Q: What does r2SCAN give for Co1 Nb4 Si1 (001) (space group P4/mcc) (CoSi termination above 4 Nb and, on the other side, 4 Nb termination above CoSi)?
A: The mean surface energy is 2.68 J/m² and the mean tensile surface stress averaged over directions is 2.2 N/m.

Q: What does r2SCAN give for Au2 Gd5 Sb1 (001) (space group I4/mcm) (Sb termination above 2 Gd and, on the other side, 2 Gd termination above GdAu2)?
A: The mean surface energy is 0.85 J/m² and the mean tensile surface stress averaged over directions is 0.2 N/m.

Task: estimate the r2SCAN result for Fe4 Sc1 Si2 (110) (space group Pnnm) (Fe termination above Fe and FeSi and, on the other side, Si termination above 2 Sc).
Answer: mean surface energy 2.12 J/m² and mean tensile surface stress averaged over directions 1.0 N/m

Task: estimate the r2SCAN result for Ag1 Al1 Au2 (001) (space group P4/mmm) (Au termination above Al and, on the other side, Ag termination above Au).
Answer: mean surface energy 1.06 J/m² and mean tensile surface stress averaged over directions 1.8 N/m

Task: estimate the r2SCAN result for Ca5 In1 Zn2 (001) (space group I4/mcm) (CaZn2 termination above 2 Ca and, on the other side, 2 Ca termination above In).
Answer: mean surface energy 0.70 J/m² and mean tensile surface stress averaged over directions 0.6 N/m

Q: What does r2SCAN give for Au1 Er1 Ni4 (110) (space group F-43m) (2 Ni termination above ErNi2Au and, on the other side, ErNi2Au termination above 2 Ni)?
A: The mean surface energy is 1.94 J/m² and the mean tensile surface stress averaged over directions is 1.7 N/m.

Q: What does r2SCAN give for Mg1 Pd5 Te1 (100) (space group P4/mmm) (MgPd2 termination above Pd3Te and, on the other side, Pd3Te termination above MgPd2)?
A: The mean surface energy is 1.28 J/m² and the mean tensile surface stress averaged over directions is 1.1 N/m.

Task: estimate the r2SCAN result for Pb1 Pd1 Yb1 (11-20) (space group P-62m) (2 Pd (out of 3 Pd) termination above Yb and, on the other side, Pd (out of 3 Pd) termination above 2 Pb).
Answer: mean surface energy 0.99 J/m² and mean tensile surface stress averaged over directions 0.6 N/m